{"formula": "wurtz-stannite FeCu2SiS4", "case": "B_Si, 1/4 substitution", "xc": "WC", "remark": "doubtful: the moment doesn't fit the electron count, so bands are partly filled on this k-mesh", "total spin moment per cell [Bohr magnetons]": 16.88, "largest on-site spin moment [Bohr magnetons]": 3.137}
{"formula": "ordered MgS0.25Te0.75", "sg": "Pmn2_1, orthorhombic", "case": "Au_Mg (site 3 of 3), 1/16 substitution", "xc": "rev-vdW-DF2", "total spin moment per cell [Bohr magnetons]": 0.998, "largest on-site spin moment [Bohr magnetons]": 0.187}
{"formula": "BaH5O3Cl", "sg": "P4/nmm, tetragonal", "case": "Y_Ba, 1/4 substitution", "xc": "vdW-DF2", "remark": "doubtful: the moment doesn't fit the electron count, so bands are partly filled on this k-mesh", "total spin moment per cell [Bohr magnetons]": 0.880, "largest on-site spin moment [Bohr magnetons]": 0.579}
{"formula": "SrB2S4", "sg": "Cc, monoclinic", "case": "Cl_S (site 2 of 4), 1/24 substitution", "xc": "GGA-PBEsol", "total spin moment per cell [Bohr magnetons]": 1, "largest on-site spin moment [Bohr magnetons]": 0.199}
{"formula": "zinc-blende ZnS", "case": "Mn_Zn, 1/16 substitution", "xc": "DFT-LDA", "total spin moment per cell [Bohr magnetons]": 5.001, "largest on-site spin moment [Bohr magnetons]": 4.141}
{"formula": "HfBa6O8", "sg": "Fm-3m, cubic", "case": "v_Ba^×, 30-atom simulation cell", "xc": "PBEsol+SOC", "remark": "doubtful: the moment doesn't fit the electron count, so bands are partly filled on this k-mesh", "total spin moment per cell [Bohr magnetons]": 1.825, "largest on-site spin moment [Bohr magnetons]": 0.257, "largest absolute orbital contribution to an atom's magnetic moment [Bohr magnetons]": 0.005}
{"formula": "ordered GaP0.5As0.5", "sg": "Pmc2_1, orthorhombic", "case": "v_P^× (site 1 of 2), 32-atom simulation cell", "xc": "r²SCAN", "remark": "doubtful", "total spin moment per cell [Bohr magnetons]": 0.333, "largest on-site spin moment [Bohr magnetons]": 0.041}
{"formula": "LaMgNO", "sg": "Pmc2_1, orthorhombic", "case": "Au_Mg, 1/8 substitution", "xc": "PBEsol+D3", "remark": "doubtful", "total spin moment per cell [Bohr magnetons]": 0.000, "largest on-site spin moment [Bohr magnetons]": 0.000}
{"formula": "double perovskite TiLa2MgO6", "case": "C_O (site 3 of 3), 1/24 substitution", "xc": "r2SCAN+D3(BJ)", "total spin moment per cell [Bohr magnetons]": 2, "largest on-site spin moment [Bohr magnetons]": 1.088}
{"formula": "MnLi3O4", "sg": "Pmn2_1, orthorhombic", "case": "F_O (site 1 of 3), F doping level: 6.25%", "xc": "r²SCAN", "total spin moment per cell [Bohr magnetons]": 9, "largest on-site spin moment [Bohr magnetons]": 2.421}
{"formula": "BaV2O6", "sg": "C222", "case": "Ge substituting for V (site 1 of 2), 1 in 6", "xc": "GGA-PBEsol", "total spin moment per cell [Bohr magnetons]": 1, "largest on-site spin moment [Bohr magnetons]": 0.384}
{"formula": "CsLiFeS2", "sg": "Cmme", "case": "As substituting for S, 1 in 12", "xc": "r2SCAN+rVV10", "total spin moment per cell [Bohr magnetons]": 23, "largest on-site spin moment [Bohr magnetons]": 3.387}
{"formula": "ordered AlP0.5As0.5", "sg": "C222, orthorhombic", "case": "Sn_As (site 2 of 2), 1/18 substitution", "xc": "Hartree-Fock", "remark": "doubtful", "total spin moment per cell [Bohr magnetons]": 1, "largest on-site spin moment [Bohr magnetons]": 0.208}
{"formula": "Na2BSO4F3", "sg": "P-1, triclinic", "case": "N_O (site 2 of 4), N doping level: 6.25%", "xc": "WC", "total spin moment per cell [Bohr magnetons]": 1, "largest on-site spin moment [Bohr magnetons]": 0.769}
{"formula": "TaCrCa2O6", "sg": "C2/m, monoclinic", "case": "Pb_Cr, 1/4 substitution", "xc": "vdW-DF-C09", "remark": "not the ground state; doubtful: the moment doesn't fit the electron count, so bands are partly filled on this k-mesh", "total spin moment per cell [Bohr magnetons]": 9.093, "largest on-site spin moment [Bohr magnetons]": 2.705}
{"formula": "ZrBi2SrO6", "sg": "R3, rhombohedral", "case": "Bi_Sr^×, 40-atom simulation cell", "xc": "r2SCAN+D3(BJ)", "total spin moment per cell [Bohr magnetons]": 1, "largest on-site spin moment [Bohr magnetons]": 0.184}
{"formula": "Ca2CoPt3Si4", "sg": "P-4m2", "case": "neutral Si vacancy (site 2 of 3), 30-atom cell", "xc": "r²SCAN", "remark": "doubtful", "total spin moment per cell [Bohr magnetons]": 2.763}
{"formula": "Mo3Ni2O8", "sg": "P6_3mc, hexagonal", "case": "In_Ni (6-fold site), 1/4 substitution", "xc": "GGA-PBEsol", "total spin moment per cell [Bohr magnetons]": 5, "largest on-site spin moment [Bohr magnetons]": 1.450}
{"formula": "FeAgRb2F6", "sg": "Fm-3m, cubic", "case": "Mg_Ag, 1/4 substitution", "xc": "mBEEF", "remark": "not the ground state; doubtful", "total spin moment per cell [Bohr magnetons]": 19}
{"formula": "Cu2RbCs3As2", "sg": "Pm, monoclinic", "case": "Ba_Rb, 1/4 substitution", "xc": "mTASK", "remark": "doubtful", "total spin moment per cell [Bohr magnetons]": 1}
{"formula": "X1-La2SiO5", "case": "B_Si, 1/4 substitution", "xc": "Hartree-Fock", "total spin moment per cell [Bohr magnetons]": 1, "largest on-site spin moment [Bohr magnetons]": 0.728}
{"formula": "IrLa3O7", "sg": "Cmcm, orthorhombic", "case": "Rh_Ir, 1/4 substitution", "xc": "HSE", "total spin moment per cell [Bohr magnetons]": 8, "largest on-site spin moment [Bohr magnetons]": 1.212}
{"formula": "InAl4P5", "sg": "I-4m2", "case": "neutral In vacancy, 50-atom cell", "xc": "r²SCAN", "total spin moment per cell [Bohr magnetons]": 1, "largest on-site spin moment [Bohr magnetons]": 0.134}
{"formula": "OsRuSrO6", "sg": "P312, trigonal", "case": "N_O, N doping level: 2.78%", "xc": "GGA-PBEsol", "remark": "doubtful: the moment doesn't fit the electron count, so bands are partly filled on this k-mesh", "total spin moment per cell [Bohr magnetons]": 0.777, "largest on-site spin moment [Bohr magnetons]": 0.795}
{"formula": "Pb3SSeTe", "sg": "P3m1, trigonal", "case": "Pb_Te^× (site 1 of 2), 36-atom simulation cell", "xc": "r²SCAN", "total spin moment per cell [Bohr magnetons]": 2}
{"formula": "FeLiO3", "sg": "P1, triclinic", "case": "Ru_Fe (site 2 of 2), 1/6 substitution", "xc": "vdW-DF-cx", "remark": "not the ground state", "total spin moment per cell [Bohr magnetons]": 14, "largest on-site spin moment [Bohr magnetons]": 2.118}
{"formula": "AlGa7Se7S", "sg": "P3m1, trigonal", "case": "Ga_Se^× (site 6 of 7), 48-atom simulation cell", "xc": "r2SCAN+D3(BJ)", "remark": "doubtful: the moment doesn't fit the electron count, so bands are partly filled on this k-mesh", "total spin moment per cell [Bohr magnetons]": 0.625, "largest on-site spin moment [Bohr magnetons]": 0.097}
{"formula": "In2Ba2O5", "sg": "C2/m, monoclinic", "case": "Mg_In, 1/8 substitution", "xc": "r2SCAN+rVV10", "total spin moment per cell [Bohr magnetons]": 1, "largest on-site spin moment [Bohr magnetons]": 0.730}
{"formula": "rhombohedral TaBiBa2O6", "case": "La_Ta, 1/4 substitution", "xc": "r²SCAN", "remark": "doubtful", "total spin moment per cell [Bohr magnetons]": 2}
{"formula": "Mg2SiO4", "sg": "Cmc2_1, orthorhombic", "case": "B_Si, 1/6 substitution", "xc": "SCAN", "total spin moment per cell [Bohr magnetons]": 1, "largest on-site spin moment [Bohr magnetons]": 0.552}
{"formula": "V2WTaS8", "sg": "Pmm2, orthorhombic", "case": "Sb_V (site 1 of 2), 1/4 substitution", "xc": "HSE", "remark": "doubtful", "total spin moment per cell [Bohr magnetons]": 1.363}
{"formula": "geikielite (TiMgO3)", "case": "Pd_Mg, 1/8 substitution", "xc": "GGA-PBEsol", "total spin moment per cell [Bohr magnetons]": 2, "largest on-site spin moment [Bohr magnetons]": 1.132}